ωB97M-V//ωB97X-D3(BJ) gives the gas-phase dissociative electron attachment e⁻ + AlCpH2 → AlCpH⁻ (rearranged) + H (remark: not checked against measurements) a thermochemical threshold energy at 0 K of 2.19 eV.

r2SCAN on PBEsol geometries predicts that Sc_W at the 1/2⟨111⟩ screw dislocation in W [Im-3m] (1/2⟨111⟩ dislocation, line along ⟨111⟩, one defect every 8.2 Å along the dislocation) (remark: this method missed its lab check) has a binding energy to the dislocation (positive if they attract) of 0.23 eV.

HSE06-D3(BJ)//r2SCAN+rVV10 predicts that the etch step (*N)3Si(NH2) + HF(g) + NH3(g) → (*N)2SiF(NH2) + *NH + NH3(g) (HF breaking the Si-N back bond, with NH3 as the proton's relay) on amorphous Si3N4 with NH2 and NH surface densities of 4.3 and 4.3 nm⁻² (Si site with initial Si-N bond lengths of 1.72, 1.75, 1.77 and 1.77 Å, cleavage of the 1.77 Å bond, 1.16 nm² surface cell) (remark: not checked against measurements; one patch of a glass that a learned potential made; one site of one small amorphous model; the surface is metastable, as it has a lower form) has a co-adsorption energy of both molecules before reaction (negative if bound) of -1.33 eV.

r2SCAN+rVV10 predicts that V (single atom) / free-standing pristine 1L 1T-TiS2 (TS for passing through the sheet) has a deformation energy of the sheet of 4.52 eV.

ωB97M-V//ωB97X-D3(BJ) predicts that gaseous W(PF3)2 (name: bis(trifluorophosphine)tungsten) (remark: not checked against measurements) has a vertical ionization energy of 7.63 eV, an adiabatic electron affinity of 1.97 eV and an anion vertical detachment energy of 2.28 eV.

r2SCAN+rVV10 gives the TiN/o-HfO2/TiN stack in short circuit ((001)-oriented Pca2_1 film, Ti-terminated (111) electrodes) (6-cation-layer single-domain film, rock-salt TiN electrodes strained to match it, atomically abrupt interfaces, polarization relative to the cubic fluorite phase, layers counted from the interface at the tail of the polarization vector) (remark: not checked against measurements) a mean cation Bader charge in cation plane 1 of 2.19 e, a mean cation Bader charge in cation plane 2 of 2.65 e, a mean cation Bader charge in cation plane 3 of 2.66 e, a mean cation Bader charge in cation plane 4 of 2.65 e, a mean cation Bader charge in cation plane 5 of 2.64 e and a mean cation Bader charge in cation plane 6 of 1.88 e.

transition-state theory on HSE06-D3(BJ)//r2SCAN+rVV10 predicts that the reaction O-H* + MoF6 → O-MoF5* + HF (with that O pulled off the surface) on amorphous HfO2 with 6.7 OH/nm² (at a gas pressure of 10 Pa, in a 1.19 nm² simulation cell) (remark: r2SCAN+rVV10 missed its lab check on sticking probabilities; a higher saddle may lie on the way; a lower path may exist; includes a rearrangement of the surface; one patch of a glass that a learned potential made; other bonds change too; with estimated vibrations) has a Arrhenius activation energy of the reaction from the adsorbed state (250 °C) of 0.80 eV and a log10 of the rate constant of the reaction from the adsorbed state in s⁻¹ (250 °C) of 4.7.

r2SCAN+rVV10 + SOC predicts that rhodium atom replacing tungsten in a free-standing 2H-WS2 monolayer (remark: such values missed their lab check) has a transition level above valence band (0/-1) of 1.20 eV, a transition level below conduction band (0/-1) of 0.51 eV, a transition level relative to the vacuum level (0/-1) of -4.52 eV, a transition level above valence band (-1/-2) of 2.34 eV, a transition level below conduction band (-1/-2) of -0.63 eV and a transition level relative to the vacuum level (-1/-2) of -3.38 eV.

ωB97M(2)//PBE0-D3(BJ) gives the gas-phase reaction In(NEt2)3 → In(NHEt)(NEt2)2 + C2H4 (remark: not checked against measurements) a reaction enthalpy at 298 K of 78.1 kJ/mol.

r2SCAN gives the γ-line for a rigid shift of 1/2[1-10] on the (111) plane of GaSb [F-43m] (shuffle set, p = 2×10²⁰ cm⁻³) a slip vector length of 4.336 Å.

r2SCAN+rVV10 predicts that the reaction OH* + PhSH → SPh* + H2O (PhSH = benzenethiol) on amorphous SiO2 with 4.1 OH per nm² (1.45 nm² cell) (remark: one patch of a glass that a learned potential made; the slab has a lower form) has a Bader charge of the reacting Si atom at the transition state of 3.25 e, a Bader charge of the reacting O atom at the transition state of -1.39 e, a Bader charge of the reacting S atom at the transition state of -0.49 e and a Bader charge of the reacting H atom at the transition state of 0.60 e.

r2SCAN-D4//ωB97X-D3(BJ) predicts that the gas-phase dissociative electron attachment e⁻ + SbMe2(SMe) → SbMe(SMe) + CH3⁻ (remark: not checked against measurements) has a thermochemical threshold energy at 0 K of 2.29 eV.

HSE06 ΔSCF on r2SCAN+rVV10 geometries gives a surface O atom (bonded to H and 2 La; accepting an H bond from O; level with the surface's top heavy atom) of hydroxyl-covered hexagonal La2O3(0001) bearing 10.0 OH groups per square nanometer (remark: its lab check passed, but had no case like this; one of several forms of this termination; the surface is metastable, as it has a lower form; the substrate's O line converged slowly; a little less sure, as it converged slowly) a core-level O 1s binding-energy shift (relative to the substrate's own line) of 2.12 eV.

r2SCAN predicts that a Ga atom (bonded to 4 O at 1.81 to 1.92 Å) in amorphous InGaZnO4 (a-InGaZnO4) (defect-free quenched configuration #1) (remark: such values missed their lab check; a learned potential made the glass) has a quadrupole coupling C_Q of ⁷¹Ga of 14.4 MHz and a field-gradient asymmetry η of 0.40.

r2SCAN+rVV10 gives cubic (B1) Al0.67Sc0.33N with 6.25% Be on the cation sublattice and 2.08% compensating vacancies on the N sublattice (0 GPa, Al29Sc16Be3N47 quasirandom supercell, single configuration) an effective coordination number of N of 5.4 and a mean bond length of N of 2.065 Å.

r2SCAN+rVV10//rev-vdW-DF2 predicts that CH2NH2(a) → CHNH2(a) + H(a) on the Mo(321) facet (remark: not checked against measurements) has a reaction energy (each species adsorbed separately) of -0.16 eV.

optB88-vdW//rev-vdW-DF2 gives the dissociation of CH3NH* into CH2NH* and H* on the Si-terminated TiSi(210) surface (lattice parameters b < c < a) (remark: not checked against measurements) a reaction energy (each species adsorbed separately) of 0.44 eV.

r2SCAN gives (111) cleavage of CSi [F-43m] (complementary Si- and C-terminated surfaces, initial interplanar distance 1.89 Å at the cleavage plane) a traction (at a rigid opening of 0.15 Å) of 35.8 GPa, a traction (at a rigid opening of 0.3 Å) of 52.0 GPa, a traction (at a rigid opening of 0.45 Å) of 57.5 GPa, a traction (at a rigid opening of 0.51 Å) of 57.8 GPa, a traction (at a rigid opening of 0.6 Å) of 57.2 GPa and a traction (at a rigid opening of 0.8 Å) of 52.7 GPa.

optB88-vdW//rev-vdW-DF2 gives adsorbed AlF3 on Al/Ni-terminated NiAl(110) (remark: the same calculation in rev-vdW-DF2 missed its lab check on binding energies) a harmonic free energy of adsorption at 10 Pa (200 °C) of -0.68 eV, a harmonic free energy of adsorption at 10 Pa (300 °C) of -0.42 eV and a harmonic free energy of adsorption at 10 Pa (400 °C) of -0.17 eV.

r2SCAN+rVV10 predicts that (Ga, Nb) co-doped monoclinic HfO2 (P21/c) with 12.5% Ga and 12.5% Nb on the cation sites (0 GPa, Hf24Ga4Nb4O64 quasirandom supercell, single configuration) (remark: not checked against measurements) has a Hill bulk modulus of 206 GPa and a Hill shear modulus of 89 GPa.

PBEsol ΔSCF on r2SCAN geometries gives In on Si's site next to S on Si's site in diamond cubic Si [Fd-3m] (charge +1, atom: In with 3 Si at 2.51 Å and 1 S at 2.73 Å, part of the defect) (remark: such values missed their lab check, which had only other elements; one k-point can split like atoms by about 0.3 eV) a core-level In 3d binding-energy shift (relative to In on Si's site at charge -1) of 1.17 eV.

scalar-relativistic r2SCAN predicts that a two-atom system of uncharged Ca and Pb in free space (lowest-energy electronic state found) has a highest occupied orbital energy (1.3 Å apart) of -3.79 eV, a highest occupied orbital energy (1.4 Å apart) of -3.62 eV, a highest occupied orbital energy (1.5 Å apart) of -3.47 eV, a highest occupied orbital energy (1.6 Å apart) of -3.36 eV, a highest occupied orbital energy (1.8 Å apart) of -3.18 eV and a highest occupied orbital energy (2 Å apart) of -3.68 eV.

scalar-relativistic LDA predicts that an isolated pair of neutral O and Nb atoms (lowest electronic state found, classical scattering by the repulsive part of the potential, by centre-of-mass energy) (remark: not checked against measurements) has a momentum-transfer cross section (at 100 eV) of 2.47 Å², a momentum-transfer cross section (at 300 eV) of 1.57 Å², a momentum-transfer cross section (at 1000 eV) of 0.788 Å² and a momentum-transfer cross section (at 3000 eV) of 0.354 Å².

r2SCAN gives a near-interface H interstitial at coherently strained Al0.25Ga0.75N on GaN(0001) (5.0 Å into the Al0.25Ga0.75N from interface 1, the Ga face, (0001), of GaN against Al0.25Ga0.75N, bonded to 1 N at charge +1, bonded to 1 Al + 2 Ga at charge -1) (remark: one site in one model; the same calculation in HSE06 missed its lab check) a transition level above valence band of GaN (+1/-1) of 2.15 eV.

r2SCAN+rVV10 predicts that ZrO2, polar orthorhombic phase (Pca21) ((001) film, ε_biax = -2%, homogeneous ferroelectric switching, layer-swapping path (polar to spacer, spacer to polar)) has a mean travel of the anions relative to the cations of 0.611 Å and an effective charge of an anion over its travel of -2.04 e.

r2SCAN predicts that NiSi [Pnma] (structure type MnP, lattice parameters b < a < c, [110] tensile test under uniaxial stress conditions) has a strain energy (at 1% tensile strain) of 1.1 meV/atom, a strain energy (at 2.5% tensile strain) of 6.7 meV/atom, a strain energy (at 5% tensile strain) of 24.3 meV/atom, a strain energy (at 7.5% tensile strain) of 49.8 meV/atom, a strain energy (at 10% tensile strain) of 81.3 meV/atom and a strain energy (at 12.5% tensile strain) of 115.7 meV/atom.

TASK on r2SCAN+rVV10 geometries predicts that tetragonal (P4mm) BaTiO3(001) sandwiched between RuO2-terminated SrRuO3(001) electrodes under short-circuit conditions (abrupt interfaces, cubic perovskite SrRuO3 strained to match a single-domain, BaO-terminated film of 17 cation planes, biaxial film strain -2%) (remark: not checked against measurements; sensitive to spin; carriers spilled into the film in r2SCAN+rVV10, so barriers and fields reflect a pinned band edge, not the interface) has an out-of-plane electric field in the film (negative if it opposes the polarization) of -4.4 MV/cm.

r2SCAN ΔSCF on r2SCAN+rVV10 geometries gives a C atom (bonded to 3 H and C; 2.8 Å above the adsorbate-free surface's top heavy atom; one of 2 alike) of intact adsorbed tBuCOOH on bare TiN (100) substrate (adsorbed at an areal density of 0.86/nm²) (remark: not checked against measurements; at best metastable, as a reacted form is lower; the hole is probably overscreened in this small cell) a core-level C 1s binding-energy shift (relative to C bonded to 3 H and C in gaseous tBuCOOH, after adding the adsorbate-free surface's work function) of -2.08 eV and a final-state (screening) part of the C 1s shift (relative to C bonded to 3 H and C in gaseous tBuCOOH, after adding the adsorbate-free surface's work function) of -1.98 eV.

rev-vdW-DF2 gives the reaction SiH2OC(CH3)(CHC(CH3)(O))* → acac* + SiH2* on Sc/Si-terminated ScSi(010) (axes c < a < b) (acac: acetylacetonate) (remark: not checked against measurements; the program warned about an electronic state) a reaction energy (each species adsorbed separately) of -0.47 eV.

unimolecular rate theory on PBE0-D3(BJ) predicts that gaseous Al(N(CH3)2)2(MeCp) (10 Pa in 100 Pa N2) (remark: the same calculation in ωB97M-V missed its lab check on main-group rates) has a log10 of an upper bound on the total one-step unimolecular decomposition rate in s⁻¹ (100 °C) of -11.3, a log10 of an upper bound on the total one-step unimolecular decomposition rate in s⁻¹ (200 °C) of -5.7, a log10 of an upper bound on the total one-step unimolecular decomposition rate in s⁻¹ (300 °C) of -1.5, a log10 of an upper bound on the total one-step unimolecular decomposition rate in s⁻¹ (400 °C) of 1.5 and a temperature at which an upper bound on the total one-step unimolecular decomposition rate reaches 0.01 s⁻¹ of 285 °C.

r2SCAN predicts that an O atom (bonded to 4 Zn at 1.90 to 2.03 Å) in In-Zn-O in the amorphous phase (In:Zn at. ratio 1:5) (defect-free quenched configuration #1) (remark: such values missed their lab check; a learned potential made the glass) has a quadrupole coupling C_Q of ¹⁷O of -1.16 MHz and a field-gradient asymmetry η of 0.55.

r2SCAN+rVV10//rev-vdW-DF2 gives CrB-type BNi (remark: not checked against measurements) a harmonic free energy of formation at 200 °C of -0.272 eV/atom, a harmonic free energy of formation at 300 °C of -0.275 eV/atom and a harmonic free energy of formation at 400 °C of -0.277 eV/atom.